{"formula": "MgZnInIrTeO8", "sg": "P21", "xc": "HSE06", "theoretical min. direct gap [eV]": 2.26, "mass density [g/cc]": 6.94, "formation energy ΔEcp relative to the most competing phases [meV/atom]": 88}